{"formula": "SiH2Cl on Co/Si-terminated CoSi(100) at an initial Co adatom coverage of 20.5 × 10¹⁴ cm⁻²", "case": "in-plane cell area 1.17 nm²", "xc": "RPBE//rev-vdW-DF2", "remark": "the same calculation in rev-vdW-DF2 missed its lab check on clean surfaces; an adsorbed state may be short-lived", "formation energy referenced to gas-phase SiH4, HCl and H2 [eV]": -2.09, "weakening of adsorption relative to the clean surface (positive if weaker) [eV]": -0.70}
{"formula": "Cr + La system (two neutral atoms in free space)", "case": "projectile: La, target: Cr at rest, energy: lab frame, scattering: classical, potential: repulsive part, state: lowest found", "xc": "scalar-relativistic r2SCAN", "remark": "not checked against measurements", "Sn(E = 367 eV) [eV Å²]": 608, "Sn(E = 1101 eV) [eV Å²]": 1170, "Sn(E = 3671 eV) [eV Å²]": 2150, "Sn(E = 11014 eV) [eV Å²]": 3420}
{"formula": "a-InGaZnO (In:Ga:Zn = 2:1:1)", "case": "O atom (bonded to 3 In and 1 Ga; 2.90 Å from the defect) at an O vacancy holding one H (charge -1; as H on metal; the missing O was bonded to 3 In and 1 Zn; nearest metals Ga at 1.6 Å, In at 1.7 Å, In at 2.4 Å, Zn at 3.0 Å and In at 3.6 Å)", "xc": "HSE06 on r2SCAN geometries", "remark": "such values missed their lab check; a learned potential made the glass; metals trap two of the electrons, and in HSE06 such forms are almost never as stable as charge +1", "¹⁷O QCC (C_Q) [MHz]": 2.60}
{"formula": "clean (0001) surface of hexagonal La2O3", "case": "N atom (in C2H6N; bonded to 2 C, and to 2 La of the surface) of the adsorbed product of the step SiMe3(NMe2) → SiMe3* + NMe2*, 0.83 nm⁻² coverage", "xc": "r2SCAN+rVV10", "remark": "the product may have lower forms", "N–C bond length [Å]": 1.45, "smallest r(N–La) to a substrate atom [Å]": 2.59, "largest N(adsorbate)–La(surface) bond distance [Å]": 2.64, "height z (z = 0 at the top heavy atom of the adsorbate-free surface) [Å]": 1.3}
{"formula": "freestanding (010)-oriented brookite (Pbca) TiO2 film 8 cation layers thick", "case": "indices defined for lattice constants 9.2, 5.4, 5.1 Å, nothing adsorbed", "xc": "r2SCAN on r2SCAN+rVV10 geometries", "remark": "not checked against measurements; these methods wrongly put other TiO2 phases below rutile", "energy relative to bulk rutile (P42/mnm) [meV per cation]": 165.3, "total energy of the uncleaved crystal relative to that of bulk rutile (space group P42/mnm) [meV per cation]": -28.7}
{"formula": "gaseous [WI5]2", "xc": "r2SCAN-D4//PBE0-D3(BJ)", "remark": "a ground state's spin is unsure", "energy of the BS singlet above the triplet [kJ mol⁻¹]": 1.0}
{"formula": "reaction Ru(C2H5)Cp(CO)2* → Ru(C2H5)Cp(CO)* + CO* on Ru(0001) precovered with 10.1 H per nm²", "case": "in-plane cell area 1.59 nm²", "xc": "harmonic transition-state theory on r2SCAN+rVV10//rev-vdW-DF2", "remark": "the same calculation in rev-vdW-DF2 missed its lab check on clean surfaces' barriers; the search may have missed a lower arrangement of the layer; may be too fast, as any rise to the separated fragments isn't counted", "log10 of the forward rate constant in s⁻¹ at 200 °C": 10.9, "log10 of the forward rate constant in s⁻¹ at 300 °C": 11.2, "log10 of the forward rate constant in s⁻¹ at 400 °C": 11.4, "log10(reaction probability per collision from the gas) at 300 °C, site blocking by the layer ignored": 0.0}
{"formula": "hydroxylated monoclinic HfO2(-111) surface (2.3 terminal OH/nm², 2.3 bridging OH/nm²)", "case": "Hf atom (in Br2HHfO; bonded to O and 2 Br, and to 3 O of the surface) of the adsorbed product of the step O-HfBr3* + H2O → O-HfBr2(OH)* + HBr (earlier: HfBr4 binds at O-H and loses Br as HBr), 0.76 nm⁻² coverage", "xc": "r2SCAN ΔSCF on r2SCAN+rVV10 geometries", "remark": "not checked against measurements; the product may have lower forms; less sure for a transition metal in a compound", "XPS chemical shift of Hf 4f7/2 vs. Hf bonded to 4 Br in HfBr4(g) [eV]": -2.08, "Hf 4f7/2 BE shift, initial-state part (reference: Hf bonded to 4 Br in gas-phase HfBr4) [eV]": -1.39, "final-state contribution to the Hf 4f7/2 core-level shift relative to Hf bonded to 4 Br in gas-phase HfBr4 [eV]": -0.69}
{"formula": "HfO2:Mg (Pca2₁, 3.12% cation-site substitution, 1.56% of O sites vacant for charge balance)", "case": "(111) film, +2% biaxial strain, Hf31MgO63 SQS cell, homogeneous polarization switching with polar and spacer layers interchanged", "xc": "r2SCAN", "remark": "the same calculation in r2SCAN+rVV10 missed its lab check; another path to the same state is lower; real films switch at far lower fields", "forward intrinsic coercive field (maximum-slope estimate from the switching path) [MV/cm]": 10.3, "homogeneous-switching coercive field from the path's steepest slope, backward [MV/cm]": 8.4}
{"formula": "amorphous In-Ga-Zn oxide (In:Ga:Zn = 3:1:2)", "case": "H atom (neighbours In at 1.96 Å (which has 5 O), In at 2.00 Å (5 O); nearest O at 2.73 and 2.89 Å) at an O vacancy holding one H (charge -1; as H on metal; the missing O was bonded to 3 In; nearest metals In at 1.5 Å, In at 2.2 Å, Ga at 2.5 Å, In at 2.7 Å and In at 3.5 Å)", "xc": "r2SCAN", "remark": "such values missed their lab check, which had only other elements; a learned potential made the glass; it may ionize in a larger cell; metals trap two of the electrons, and in HSE06 such forms are almost never as stable as charge +1; includes a lasting rearrangement of the glass", "²H quadrupole coupling constant C_Q [MHz]": 0.052, "asymmetry ηQ of the quadrupole coupling tensor": 0.12}
{"formula": "gaseous WH2Cl3⁻", "case": "triplet, anion of: trichlorodihydridotungsten", "xc": "ωB97X-D3(BJ)", "minimum center–ligand bond length r(W–H) [Å]": 1.693, "maximum centre-to-ligand W–H distance [Å]": 1.730, "minimum center–ligand bond length r(W–Cl) [Å]": 2.315, "maximum centre-to-ligand W–Cl distance [Å]": 2.425, "narrowest Cl–W–Cl angle [°]": 99, "max. bond angle Cl-W-Cl [°]": 130}
{"formula": "Al3Ti", "sg": "I4/mmm", "case": "unsupported Ø 0.79 nm nanowire with [100] axial orientation, made, D022 structure, 12 atoms per repeat, as Al9Ti3", "xc": "PBEsol on rescaled r2SCAN geometries", "remark": "this method missed its lab check on elements' work functions", "work function Φ [eV]": 3.84}
{"formula": "gas-phase dissociation SiH(NMe2) → Si(NMe2) + H", "xc": "CCSD(T)//ωB97X-D3(BJ)", "remark": "not checked against measurements", "BDE at 0 K [eV]": 3.22}
{"formula": "second transition state in the aqueous cleavage of the Ge-H bond of Ge(SiH3)2(OH)-H (a cluster model of SiGe) by HF", "case": "3 further explicit waters, etchant at 1 mol/L, associative path; at this point: Ge-H breaks and 4 H transfers", "xc": "ωB97M-V/SMD//B3LYP-D4", "WBI(Ge–H_leaving)": 0.43, "intrinsic atomic orbital (IAO) charge on the Ge center [e]": 0.75, "intrinsic atomic orbital (IAO) charge of the departing hydrogen [e]": -0.29}
{"formula": "NbSi2", "sg": "P6_222", "case": "anti-site disordering, degree of long-range order η = 0.90, 1 for perfect order, 0 for a random alloy", "xc": "PBEsol", "RMS atomic displacement from lattice sites [Å]": 0.12, "largest principal strain against the perfect crystal at equal volume (in any cell, uncertain by up to 2 points) [%]": 0.8}
{"formula": "a shorted capacitor of wurtzite AlN (0001) between W(110) electrodes", "case": "6 cation planes thick, bcc W strained to fit the film, abrupt single-domain model", "xc": "RPBE on r2SCAN+rVV10 geometries", "remark": "the same calculation in r2SCAN+rVV10 missed its lab check; the film is so thin that its interfaces distort its middle; includes any change in the interface's bonding", "change in the interfacial barrier EC − EF on ferroelectric switching (P away from minus toward the electrode) [eV]": -0.86}